First-principles data

Compound  Symmetry  System  Theory  Remark  Result
Si on Hf's site near the interface of monoclinic HfO2(001) on amorphous SiO2  -  0.4 Å into the monoclinic HfO2 from interface 2, at a site bonded to 7 O  TASK  one site in one model; includes a wider rearrangement of the stack; involves a charge at which the stack's own anions bond to each other; the same calculation in HSE06 missed its lab check  effective correlation energy U for defect charge q = +1 -0.39 eV
amorphous CaMgSi2O6  -  reaction Mg-O + NH3 → Mg-NH2 + H-O of one molecule with one Mg-O bond, at one 1.97 Å bond picked for a low product, with the attacked Mg bonded to 4 O, and the leaving O to 1 Si and 2 Mg at angles of 112° and 125° to the bond  r²SCAN+rVV10  this method missed its lab check on reaction energies; a learned potential made the glass; other bonds change too; the search is unsure in glasses with a metal; the attacked bond doesn't fully break  ΔEr with respect to the isolated gas molecule and the empty glass host (exothermic if < 0) 0.18 eV
gas-phase dissociative ionization e⁻ + Hf(NMe2)3(NEtMe) → Hf(NMe2)2(NEtMe) + NMe2⁺ (rearranged) + 2 e⁻  -  -  B2GP-PLYP-D3(BJ)//ωB97X-D3(BJ)  not checked against measurements  0 K thermochemical threshold energy 9.95 eV
amorphous In-Zn mixed oxide with a molar In-to-Zn ratio of 5:1  -  O atom (bonded to 3 In and 1 Zn at 2.00 to 2.33 Å), defect-free, quenched sample 6  LAK on r²SCAN geometries  such values missed their lab check; a learned potential made the glass  ¹⁷O quadrupolar coupling constant C_Q 3.50 MHz
gallium mononitride (GaN)  -  Sc_Ga-Li_Ga pair, charge -2, Cs symmetry, local vibrational mode: the 3rd highest of 9, mostly of atoms other than the defect's Li  DFT-r2SCAN  may lie within the host's longitudinal optical band  harmonic vibrational frequency 756 cm^-1
alpha-Al2O3  R-3c  C on Al's site next to Zn on Al's site, charge +3, spin 3/2, about C3 symmetry, nucleus: O with 3 Al at 1.86 to 1.94 Å, with the most spin, mean of 3 alike  DFT-HSE06  a state with opposed spins is lower; the ground state is unsure  ¹⁷O A_iso -15.2 MHz; electron–nuclear dipolar coupling constant T for ¹⁷O (A∥ = A_iso + 2T) -40.1 MHz; ¹⁷O CQ -13.1 MHz; EFG asymmetry parameter η 0.20; integrated spin magnetization in the atom's Voronoi volume 0.773 electrons; s-orbital spin population in the atom's PAW sphere 0.011 electrons
fluorinated hexagonal (wurtzite) ZnO(10-10) with a surface F density of 11.9 nm⁻²  -  C atom (in C2H6In; bonded to 3 H and In; C-In 2.13 Å) of reacted InMe3 (split into C2H6In (on F and O) and CH3 (on Zn)), coverage 0.75 per nm²  PBEsol ΔSCF on r²SCAN+rVV10 geometries  its lab check passed, but had no case like this; the surface is metastable, as it has a lower form; other products may be lower  C 1s core ionization energy (relative to the vacuum level of the surface with no adsorbate, calibrated using one experimental peak) 289.92 eV
cubic gallium(III) antimonide (GaSb)  F-43m  in tension along [111], other stresses relaxed  DFT-r2SCAN  past the first instability in r2SCAN  min. Ga-Sb distance at max. stress (neighbors defined at zero strain) 2.68 angstrom; max. Ga-Sb interatomic distance at max. stress (zero-strain neighbor list) 3.06 angstrom
4H-carborundum  P63mc  Ge_Si-F_C pair, 4H polytype, charge +1, on the C site with 4 Si at 1.89 Å and the Si site with 4 C at 1.89 to 1.90 Å, atom: F with 2 Si at 1.79 to 1.80 Å, part of the defect  r²SCAN ΔSCF  such values missed their lab check, which had only other elements  ΔEB(F 1s) relative to F_C (q = +1) 0.00 eV; initial-state contribution to the F 1s core-level shift relative to substitutional F on the C site in charge state +1 -0.01 eV; final-state screening term in ΔEB(F 1s) relative to F_C(q = +1) 0.01 eV
amorphous mixed oxide of indium, gallium and zinc in the atomic proportions 1:3:6  -  O atom (bonded to 1 Ga and 3 Zn; 3.19 Å from the defect) at an O vacancy (charge +2; the missing O was bonded to 2 Ga and 1 Zn; nearest metals Ga at 1.8 Å, Zn at 1.9 Å, Ga at 2.7 Å, In at 3.1 Å and Zn at 3.1 Å)  HSE06 on r²SCAN geometries  such values missed their lab check; a learned potential made the glass; the sign means little, as η is near 1  ¹⁷O quadrupolar coupling constant C_Q -4.61 MHz
CH3 adsorbed on the Mo(321) surface with 2.4 preadsorbed Cp ligands per nm²  -  1.67 nm² cell  rev-vdW-DF2  the layer has a lower arrangement that the search missed  net Bader charge of the adsorbate -0.49 e; ΔWF on adsorption 0.00 eV; highest unscaled harmonic adsorbate frequency ω_max 2973 cm^-1
amorphous In-Zn mixed oxide with a molar In-to-Zn ratio of 1:1  -  O atom (neighbours Zn at 1.94 Å (which has 3 O), Zn at 2.00 Å (4 O), In at 2.21 Å (6 O), In at 2.25 Å (6 O); 2.89 Å from the defect) at an O vacancy holding two H (charge 0; as two H on metals; the missing O was bonded to 3 In; nearest metals In at 1.9 Å, In at 2.3 Å, In at 2.4 Å, Zn at 3.2 Å and Zn at 3.3 Å)  r²SCAN ΔSCF  not checked against measurements; a learned potential made the glass; includes a lasting rearrangement of the glass  O 1s chemical shift in binding energy, referenced to the average of all O sites in the defect-free film -0.10 eV